According to HSE06-D3(BJ)//r²SCAN+rVV10, a neutral Te atom on Si's site in clean Si(111)-2×2 with adatoms (1.54 nm² cell) (remark: r2SCAN+rVV10 missed its lab check; includes a rearrangement of the surface; its electronic state is in doubt) has a segregation energy, sixth layer → adatom position, negative if favourable of -2.94 eV, a segregation energy L6 → L1 (under adatom), negative = favourable of -2.02 eV, an energy of segregation from the sixth to the first (top) atomic layer at a threefold site, negative when favourable of -2.35 eV, an E_seg(6→2), negative = favourable of -1.11 eV and a segregation energy from the 6th to the 3rd atomic layer, negative if favorable of -0.69 eV.
At the r2SCAN meta-GGA level, an ordered alloy with chromium at a site fraction x = 1/16 on the tungsten sublattice of W (tungsten) (space group Im-3m) (neutral W15Cr supercell, space group Pm-3m) shows an average lattice constant a (per host unit cell) of 3.151 Å.
At the binary-encounter-Bethe (BEB) theory on Hartree-Fock orbitals with an ωB97M-V threshold level, gaseous AlMe2(iPr-amd) (name: (N,N'-diisopropylacetamidinato)dimethylaluminium) (remark: not checked against measurements) shows a total electron ionization cross section at 50 eV of 30.6 Å², a total electron ionization cross section at 70 eV of 32.6 Å², a total electron ionization cross section at 100 eV of 31.8 Å², a total electron ionization cross section at 200 eV of 25.2 Å², a total electron ionization cross section at 500 eV of 14.7 Å² and a total electron ionization cross section at 1000 eV of 8.90 Å².
According to RPBE//rev-vdW-DF2, the decomposition of surface-bound HCOOH to surface-bound CHOH and O on Mo(110) with 5.3 coadsorbed I atoms per nm² (supercell area of 1.12 nm²) (remark: not checked against measurements) has a reaction energy relative to isolated adsorbed species, without coadsorbate interactions of -0.98 eV.
At the HSE06 hybrid DFT level, a pair made of a carbon-for-arsenic substitution and an arsenic monovacancy in zinc-blende gallium arsenide (space group F-43m) (overall spin moment 0 μB when the defect charge is 0, 1 μB when it is -1, metastable arrangement when it is 0) (remark: one charge is never the lowest (negative U); such barriers missed their lab check, and real ones can be far lower) shows a classical e⁻ capture barrier (CCD curve crossing, q_initial = 0) of 0.03 eV, a Marcus electron-capture barrier, q = 0 of 0.02 eV and a Marcus hole-capture barrier, q = -1 of 0.29 eV.
At the TASK level, a Ga vacancy decorated with 2 H atoms near the Al2SiO5/GaN(0001) interface (distance from interface 1 3.5 Å, within GaN, (0001) Ga-face in contact with Al2SiO5) (remark: one site in one model; a metastable level in HSE06; a broken-symmetry spin state; the same calculation in HSE06 missed its lab check) shows a (+1/0) charge transition level above the VBM of GaN of 0.03 eV.
At the r²SCAN+rVV10 level, interstitial W in orthorhombic Sb2Se3 (space group Pnma) (remark: the spin is unsure; a lower state may be missing) shows an unpaired electron number in the q = -3 state of 1, a local magnetic moment on the W atom in charge state +5, within its PAW sphere of 0.84 μ_B, a local magnetic moment on the W atom in charge state +4, within its PAW sphere of 1.44 μ_B, a local magnetic moment on the W atom in charge state +3, within its PAW sphere of 2.07 μ_B, a local magnetic moment on the W atom in charge state -1, within its PAW sphere of 0.60 μ_B and a local magnetic moment on the W atom in charge state -3, within its PAW sphere of 0.56 μ_B.
At the rev-vdW-DF2 level, the band of the rock of CH3 bonded to two Al (the lower in wavenumber of 2 such; one mode per cell) at the reacting site after the step O-SiMe3* + Al2Me6 → O-Al2Me5* + SiMe4 (earlier: SiMe3(NMe2) binds at O-H and loses NMe2 as HNMe2) on (101) surface of α-cristobalite SiO2 with 4.9 Q³ silanols/nm² (1.6 nm² surface cell) (remark: such values missed their lab check in r2SCAN+rVV10; the product may have lower forms) shows a ν̃_harm of 795 cm^-1.
According to r²SCAN+rVV10, the reaction Y* + 2 Zn(CH3)2(g) → [2 Zn in Y's place, with 1 CH3 adsorbed]* + Y(CH3)3(g) at a top Y atom (originally bonded to 5 O) on bare bixbyite Y2O3(111) surface (1.94 nm² supercell) (remark: not checked against measurements) has a ΔE of the conversion reaction of 4.68 eV.
According to harmonic transition-state theory on RPBE//rev-vdW-DF2, the reaction Ni(CH2CHCH2)(Cp)* → Ni(CH2CCH2)(Cp)* + H* on Ni-terminated δ-Ni2Si(100) (axes b < a < c) precovered with 22.9 Ni per nm² (1.05 nm² cell) (remark: the program warned about an electronic state; may be too fast, as any rise to the separated fragments isn't counted) has a log10 of the reactive sticking probability at 300 °C of -0.1.
At the HSE06 ΔSCF on r²SCAN+rVV10 geometries level, an N atom (bonded to 2 C, and to Al of the surface) of intact adsorbed pyridine on AlN(0001) with 0.75 F per top-layer Al atom (adsorption density 1.00 nm⁻²) (remark: its lab check passed, but had no case like this; the slab has an unscreened polarization field; the slab's own field lowers the top's lines by roughly 0.55 eV against the substrate's; a bond of the surface opens) shows a N 1s binding energy (referenced to the vacuum level of the adsorbate-free surface, calibrated to one measured line) of 405.95 eV and a N 1s binding energy shift relative to the substrate peak of 2.46 eV.
According to HISS, a gold-for-hafnium substitution in ordered Hf0.5Zr0.5O2 (space group Pc) (spin magnetic moments of 0 and 1 μB in charge states +1 and 0, respectively) (remark: the host also self-traps holes; such barriers missed their lab check, and real ones can be far lower) has an E_b,p (classical, CC diagram, q = 0 before capture) of 0.00 eV and a Marcus hole-capture barrier, q = 0 of 0.00 eV.
At the RPBE ΔSCF on r²SCAN+rVV10 geometries level, an Al atom (bonded to 3 C, and to N of the surface) of intact adsorbed AlEt3 on adsorbate-free cubic-phase TaN(100) with structural distortion (adsorption density 0.65 nm⁻²) (remark: not checked against measurements; the thin slab distorts; the surface is metastable, as it has a lower form; the slab is probably too thin, so it may be 0.4 eV off) shows a core-level Al 2p3/2 binding-energy shift (relative to Al bonded to 3 C in gaseous AlEt3, after adding the adsorbate-free surface's work function) of -2.20 eV.
According to HSE06 hybrid DFT, Ca on Zr's site next to Ta on Zr's site in monoclinic ZrO2 (space group P21/c) (charge -2, spin 1/2, about C1 symmetry, nucleus: Ca with 7 O at 2.22 to 2.43 Å, part of the defect, 3.31 Å from the atom with the most spin) (remark: the isotropic part lacks core polarization) has an isotropic ⁴³Ca hyperfine coupling a of -0.39 MHz and an anisotropic ⁴³Ca hyperfine constant b (A∥ = a + 2b) of -0.14 MHz.
According to B3LYP-D4/C-PCM, the first transition state in aqueous cleavage of the Si-O bond of Si(OSiH3)(OH)2-OH (cluster model of SiO2) by HF2⁻ with NH4⁺ (3 further explicit waters, etchant at 1 mol/L, its parts already together, associative path; at this point: Si-F forms and H transfer) has a silicon–oxygen separation along the bond to the leaving group of 1.660 Å, an imag. freq. (abs. value) of 167 cm^-1, a silicon–fluorine separation along the forming bond of 2.257 Å and an attack angle relative to the bond to the leaving group of 80 deg.
According to collision-limit rate theory on ωB97M-V//ωB97X-D3(BJ), the metathesis reaction ZrHF3 + AlH3 → ZrH2F2 + AlH2F in the gas phase (remark: not checked against measurements; no saddle was found, and the real rate may be far lower; the pair may be trapped as a complex) has a log₁₀ of the upper-bound fraction of reactive collisions at 100 °C (infinite-pressure limit) of -5.3, a log₁₀ of the upper-bound fraction of reactive collisions at 200 °C (infinite-pressure limit) of -4.0, a log₁₀ of the upper-bound fraction of reactive collisions at 300 °C (infinite-pressure limit) of -3.2 and a log₁₀ of the upper-bound fraction of reactive collisions at 400 °C (infinite-pressure limit) of -2.6.
According to rev-vdW-DF2, CH2C(O)O adsorbed on the Ir (100) facet (remark: this method missed its lab check) has a ΔE_form with CH4, H2O and H2 gases as the energy reference of 1.77 eV.
According to LAK on r²SCAN geometries, an O atom (bonded to 4 Zn; to 1 In and 3 Zn without the defect; 3.24 Å from the defect) at an O vacancy (charge +2; the missing O was bonded to 3 In and 1 Zn; nearest metals In at 2.0 Å, Zn at 2.3 Å, In at 2.4 Å, In at 2.7 Å and In at 3.5 Å) in amorphous In-Zn oxide (In:Zn = 1:3) (remark: such values missed their lab check; a learned potential made the glass; includes a lasting rearrangement of the glass) has a ¹⁷O quadrupole coupling constant (C_Q) of 4.17 MHz.
According to RPBE, BeTe (space group F-43m) (in tension along [110], other stresses relaxed) has a true stress at 30% elongation of 10.5 GPa.
According to rev-vdW-DF2, the band of the umbrella of CH3 bonded to Ru (one mode per cell) at the reacting site after the step InMe3 → InMe2* + Me* on Ru(0001), with a quarter layer of O in hcp hollows (2×2) (1.0 nm² cell) (remark: not checked against measurements; the product may have lower forms) has an IR intensity per cell from the dynamic dipole normal to the surface of 1.5 km/mol.
According to TASK on r²SCAN+rVV10 geometries, a ferroelectric Pca2_1 ZrO2(111) film sandwiched between Ru(0001) electrodes under short-circuit conditions (6 cation planes thick, hcp Ru strained to fit the film, abrupt single-domain model, polarization counted from cubic fluorite, with 1/2 O removed for each outermost cation at its top interface, at the bottom electrode) (remark: the same calculation in r2SCAN+rVV10 missed its lab check; includes any change in the interface's bonding) has an electron barrier change ΔΦ_n upon polarization switching (away from the electrode minus toward it) of -0.30 eV.
According to rev-vdW-DF2, the reaction ZrSi2(s) + SiCl4(g) → 3 Si(s) + ZrCl4(g) (remark: this method missed its lab check, putting depositions too far uphill) has a reaction energy from total electronic energies of -0.61 eV, a ΔG at 200 °C with each gas at 1 bar of -0.74 eV, a ΔG at 300 °C with each gas at 1 bar of -0.77 eV and a ΔG at 400 °C with each gas at 1 bar of -0.80 eV.
According to RPBE, a single Mg adatom on bare NiSi(010), in the setting Pnma, whose b is the shortest axis (unreacted with the surface) (remark: the same calculation in r2SCAN+rVV10 missed its lab check; the thin slab distorts; the surface is metastable, as it has a lower form) has an energy required to remove the adatom from the surface to vacuum as a free atom of 2.00 eV.
According to r²SCAN with HSE06 band edges, a platinum-for-germanium substitution in alpha-quartz germanium dioxide (space group P3121) (remark: spin-orbit coupling matters here, and is left out; less sure for a partly filled d or f shell; an unsure finite-size correction; the carriers may be the host's own; a charge may not be stable; the host's gap may be too narrow) has an E(+3/+2) - E_VBM of 0.74 eV and an E_CBM - E(+3/+2) of 4.74 eV.
According to r²SCAN+rVV10, the reaction Ta(NMe2)5 → Ta(NMe2)4* + NMe2* (dissociative adsorption) on pristine Al(111) surface (1.10 nm² supercell) (remark: not checked against measurements; a structure isn't fully relaxed) has a reaction energy relative to the separated reactants of -0.13 eV.
At the RPBE level, silicon dangling bond with two Si neighbors and one O neighbor, near the interface between Si(001) and Al2O3 (0.6 Å into the Si from interface 2, the lower (001) face of Si against Al2O3, total charge 0, reaction: Si-H → H in one of that atom's back bonds) (remark: one path at one site in one model; the same calculation in HSE06 missed its lab check) shows a forward barrier height of 1.91 eV, a reverse reaction barrier of 0.06 eV and a ΔE = E_final − E_initial of 1.85 eV.
According to PBEsol on HSE06 geometries, an N vacancy (charge -1; 3.6 Å into the GaN from the interface at the N face (000-1) of GaN; nearest its centre are Ga at 1.8 Å, Ga at 1.8 Å and Ga at 1.8 Å) in a stack of pseudomorphic Al0.25Ga0.75N on GaN(0001) (remark: atoms' shifts narrowly missed their lab check; one small model of the interface; the alloy is an ordered stand-in) has a defect-induced ΔE_B(N 1s) (initial state, averaged over 4 atoms 3.3 Å from the defect center) of -0.49 eV and a change in initial-state N 1s binding energy caused by the defect at one atom 3.4 Å from its centre of -0.68 eV.
At the ωB97X-D3(BJ) level, the gas-phase reaction Ir[MeC(NMe)2](CO)2 + H → Ir(CH3NC(CH2)NCH3)(CO)2 + H2 (Me-amd: N,N'-dimethylacetamidinate) shows a ΔS_r(T = 298 K, P = 1 bar) of 13.8 J/(mol K) and a ΣZPE(products) − ΣZPE(reactants) of -9.1 kJ mol⁻¹.
According to rev-vdW-DF2//r²SCAN+rVV10, the reaction OH* + phenol → OPh* + H2O (surface group's replacement) on hydroxylated bixbyite In2O3(111) with 3.4 bridging OH/nm² (1.78 nm² supercell) (remark: not checked against measurements) has a pre-reaction adsorption energy, negative when bound of -1.24 eV and a reaction energy from separated reactants to separated products, best site found of -0.51 eV.
According to PBE0-D3(BJ)//ωB97X-D3(BJ), the product complex of the gas-phase ligand exchange Sb(N(CH3)2)3 + SiH2Cl2 → Sb(N(CH3)2)2Cl + SiH2ClN(CH3)2 (in the singlet electronic state) (remark: not checked against measurements) has an enthalpy relative to the separated reactants at 298 K of -88.3 kJ mol⁻¹.
At the r²SCAN ΔSCF level, an In atom (with a share of the trapped electrons; neighbours O at 2.08, 2.08 and 2.15 Å; nearest metal In at 2.97 Å; 2.36 Å from the defect) at an O vacancy holding one H (charge -1; as H on metal; the missing O was bonded to 4 In; nearest metals In at 1.7 Å, In at 2.4 Å, In at 2.4 Å, In at 2.8 Å and Zn at 3.4 Å) in non-crystalline In-Zn oxide of metal composition In:Zn = 5:1 (remark: not checked against measurements; a learned potential made the glass; metals trap two of the electrons, and in HSE06 such forms are almost never as stable as charge +1; without the cell's charged background, about 0.2 eV higher per unit of positive charge) shows an In 3d XPS binding energy shift vs. the mean over In atoms in the defect-free film of -0.28 eV.
At the HSE06 ΔSCF on r²SCAN+rVV10 geometries level, a surface Hf atom (bonded to 3 O and 4 F, and to O of the adsorbate; 2.1 Å below the adsorbate-free surface's top heavy atom) beside intact adsorbed CoCp(CO)2 on fluorinated (-111) face of monoclinic-phase HfO2 carrying 18.3 fluorine atoms per square nanometer (adsorption density 0.76 nm⁻²) (remark: its lab check passed, but had no case like this; the surface is metastable, as it has a lower form; its calibration, in a metal, may not carry over; a bond of the surface opens; less sure, as electrons probably drifted into a level that the hole pulls down; less sure for a transition metal in a compound) shows a Hf 4f7/2 binding energy (referenced to the vacuum level of the adsorbate-free surface, calibrated to one measured line) of 24.65 eV.